First-principles data

formula	symmetry	case	theory	result
TiMoN2	Pmmn	-	OFR2	density of states within about 0.2 eV of the Fermi level 0.196 states/eV per atom
3R-niobium disulfide	R3m	under biaxial strain of -0.5% in the (0001) plane	optB88-vdW	density of states within about 0.2 eV of the Fermi level 0.958 states/eV per atom; mean Fermi velocity 2.154 10⁵ m/s; energy relative to the unstrained cell 0.568 meV/atom; mean in-plane stress, positive in tension -1.194 GPa
YRh2Sn	I4/mmm	+3% shear strain between [110] and [001]	DFT (r2SCAN)	density of states within about 0.2 eV of the Fermi level 0.373 states/eV per atom; mean Fermi velocity 5.705 10⁵ m/s; energy relative to the unstrained cell 3.370 meV/atom; shear stress 1.994 GPa
Cd2AgZn	P4mm	-	DFT (LDA)	density of states within about 0.2 eV of the Fermi level 0.234 states/eV per atom; mean Fermi velocity 12.08 10⁵ m/s
La2IrTe	R-3m	-	r2SCAN+rVV10	density of states within about 0.2 eV of the Fermi level 0.627 states/eV per atom; mean Fermi velocity 4.292 10⁵ m/s
Rh5Sn	Cmmm	-	DFT (LDA)	density of states within about 0.2 eV of the Fermi level 1.185 states/eV per atom
Hf2GaGe3	R-3m	-	WC	density of states within about 0.2 eV of the Fermi level 0.627 states/eV per atom
Cu4ZnAl	C2/m	-0.75% biaxial strain in the (100) plane	DFT-PBEsol	density of states within about 0.2 eV of the Fermi level 0.272 states/eV per atom; energy relative to the unstrained cell 1.018 meV/atom; mean in-plane stress, positive in tension -1.643 GPa
Si5C3	R3m	-1% uniaxial strain along [0001]	HSE12s	density of states within about 0.2 eV of the Fermi level 0.137 states/eV per atom
Mg2Cd3Te5	R-3m	-	r2SCAN+D3(BJ)	density of states within about 0.2 eV of the Fermi level 0.257 states/eV per atom
Gd2BiO2	I4/mmm	+1% strain along the [001] axis, no transverse cell relaxation	hybrid DFT (HSE06)	density of states within about 0.2 eV of the Fermi level 0.106 states/eV per atom; spin polarisation near the Fermi level -1.51 %; largest spin moment on one atom 6.933 μB; energy relative to the unstrained cell 0.703 meV/atom; uniaxial stress, positive in tension 1.082 GPa
YAl2Si2	C2/m	-	HSE03	density of states within about 0.2 eV of the Fermi level 0.516 states/eV per atom